1. monoclinic HfO2 (space group P21/c), Lu on Hf's site next to Nb on Hf's site, charge +1, spin 1/2, about C1 symmetry, nucleus: Lu with 7 O at 2.15 to 2.33 Å, part of the defect, 2.33 Å from the atom with the most spin: DD-PBE0 on HSE06 geometries (remark: the isotropic part lacks core polarization) isotropic ¹⁷⁵Lu hyperfine coupling a -22.0 MHz, axial ¹⁷⁵Lu hyperfine coupling b (A∥ = a + 2b) -0.77 MHz